crystal	symmetry	case	functional	remark	substitution energy [eV]
Hf2ZrTaS8	Cm	N substituting for S (site 6 of 8), 1 in 16	optB88-vdW	doubtful: it includes the strain energy of another functional's geometry	0.27